Calculated properties

We ran PBEsol on r²SCAN geometries on an Os substitutional on Si in tungsten disilicide (I4/mmm, No. 139) (rich limits from the elemental reference phases or the onset of spontaneous vacancy formation, neglecting secondary compound phases) (remark: not checked against measurements; may not be converged with the cell's size) and found that its heat of solution of bulk osmium at the W-rich limit is 3.20 eV and its heat of solution of bulk osmium at the Si-rich limit is 3.87 eV.

We ran optB86b-vdW on r²SCAN geometries on Na on Al's site in RhAl (Pm-3m) (rich limits set by the pure elements or spontaneous vacancies, ignoring other compounds) (remark: not checked against measurements) and found that its heat of solution of bulk sodium at the Rh-rich limit is 0.16 eV and its heat of solution of bulk sodium at the Al-rich limit is 1.89 eV.